First-principles data

hexagonal AuCaSb (space group #186), uniaxial [1-100] strain of +2.4%; r²SCAN; lattice constant a 4.722 Å; lattice constant c 7.976 Å; density 7.874 g/cm³; mean distance to the nearest neighbour 2.884 Å; shortest distance from Au to its first shell of neighbours 2.744 Å; mean transverse strain -0.987 %
orthorhombic MnNb2Ta2 (space group #69); HSE; computed band gap 0.00 eV